| compound | symmetry | case | functional | remark | result |
|---|---|---|---|---|---|
| bixbyite diindium trioxide | Ia-3, no. 206 | Au dopant on an In site, In site with S6 symmetry, neutral charge state, defect concentration 1 × 10²⁰ cm⁻³ | r²SCAN + T-matrix and Boltzmann transport | this method missed its lab check | lattice thermal conductivity at room temperature with a boundary scattering length of 20 nm 3.49 W/mK; lattice thermal conductivity at room temperature with a boundary scattering length of 100 nm 5.65 W/mK; lattice thermal conductivity at room temperature with a boundary scattering length of 1000 nm 9.36 W/mK |
| wurtzite AlN | P63mc | Cr on Al's site, charge -1, 4 unpaired electrons, no free-carrier scattering, 1e20 defects/cm³ | PBEsol (partly with r²SCAN force constants) + T-matrix and Boltzmann transport | the same calculation in r2SCAN missed its lab check on dopants that give free carriers; the defect's scattering is probably a little low; leaves out scattering by the defect's spin or reorientation; sensitive to a small gap between the defect's levels | in-plane (⊥ c) lattice thermal conductivity at room temperature 114 W/mK; lattice thermal conductivity along the c axis at room temperature 119 W/mK |
| zincblende zinc telluride | - | P dopant on a Te site, charge state -1, free-carrier scattering neglected, defect concentration 1 × 10²⁰ cm⁻³ | PBEsol (partly with r²SCAN force constants) + T-matrix and Boltzmann transport | the same calculation in r2SCAN missed its lab check on dopants that give free carriers | lattice thermal conductivity κL at room temperature in the mass-only approximation for defect scattering 17.9 W/mK |
| 4H-carborundum | P63mc, no. 186 | Ti dopant on a C site, 4H, Ti_C(h), off-center and interstitial-plus-vacancy-like, charge +1, 1 unpaired electron, [Ti_C] = 1e20 cm⁻³, free-carrier scattering not included, direction-averaged value | PBEsol (partly with r²SCAN force constants) + T-matrix and Boltzmann transport | the same calculation in r2SCAN missed its lab check on dopants that give free carriers; leaves out scattering by the defect's spin or reorientation; from a small supercell, whose images affect the defect strongly | lattice thermal conductivity κL at room temperature in the mass-only approximation for defect scattering 258 W/mK |
| monoclinic HfO2 | P21/c | interstitial F, charge -1, no free-carrier scattering, averaged over directions | HSE06 (partly with r²SCAN force constants) + T-matrix and Boltzmann transport | the same calculation in r2SCAN missed its lab check on dopants that give free carriers; the defect's scattering is probably a little low; the host's anharmonic force constants fit less well than usual | phononic thermal conductivity at room temperature with 1 × 10¹⁷ defects per cubic centimeter 13.1 W/mK; κL at room temperature with 1 × 10¹⁸ defects/cm³ 13.0 W/mK; lattice thermal conductivity at room temperature for a defect concentration of 1 × 10¹⁹ cm⁻³ 12.7 W/mK; κph (T = 300 K, N_def = 1 × 10²⁰ cm⁻³) 10.6 W/mK; lattice thermal conductivity at room temperature for a defect concentration of 1 × 10²¹ cm⁻³ 5.77 W/mK |
| beta-gallium sesquioxide | C2/m, no. 12 | Ce dopant on a Ga site, octahedral Ga site, +1 charge state, free-carrier scattering neglected, directionally averaged | PBEsol (partly with r²SCAN force constants) + T-matrix and Boltzmann transport | the same calculation in r2SCAN missed its lab check on dopants that give free carriers; the defect's scattering is probably a little low | phononic thermal conductivity at room temperature with 1 × 10¹⁷ defects per cubic centimeter 17.0 W/mK; κL at room temperature with 1 × 10¹⁸ defects/cm³ 16.8 W/mK; lattice thermal conductivity at room temperature for a defect concentration of 1 × 10¹⁹ cm⁻³ 15.9 W/mK; κph (T = 300 K, N_def = 1 × 10²⁰ cm⁻³) 12.0 W/mK; lattice thermal conductivity at room temperature for a defect concentration of 1 × 10²¹ cm⁻³ 5.90 W/mK |
| zincblende indium monoarsenide | - | Mo dopant on an In site, q = +1, 2S = 2, no scattering by free electrons or holes | r²SCAN + T-matrix and Boltzmann transport | this method missed its lab check on dopants that give free carriers; the defect's scattering is probably a little low; leaves out scattering by the defect's spin or reorientation; the host's gap nearly or wholly closes in this functional | phononic thermal conductivity at room temperature with 1 × 10¹⁷ defects per cubic centimeter 24.2 W/mK; κL at room temperature with 1 × 10¹⁸ defects/cm³ 24.1 W/mK; lattice thermal conductivity at room temperature for a defect concentration of 1 × 10¹⁹ cm⁻³ 23.3 W/mK; κph (T = 300 K, N_def = 1 × 10²⁰ cm⁻³) 18.5 W/mK; lattice thermal conductivity at room temperature for a defect concentration of 1 × 10²¹ cm⁻³ 9.97 W/mK |
| diamond cubic elemental silicon | Fd-3m, no. 227 | substitutional Se dopant, neutral charge state | HSE06 (partly with r²SCAN force constants) + T-matrix and Boltzmann transport | the same calculation in r2SCAN missed its lab check; rough, as its electronic state depends on the k-points; the force constants are rough | phononic thermal conductivity at room temperature with 1 × 10¹⁷ defects per cubic centimeter 173 W/mK; κL at room temperature with 1 × 10¹⁸ defects/cm³ 167 W/mK; lattice thermal conductivity at room temperature for a defect concentration of 1 × 10¹⁹ cm⁻³ 134 W/mK; κph (T = 300 K, N_def = 1 × 10²⁰ cm⁻³) 69.9 W/mK |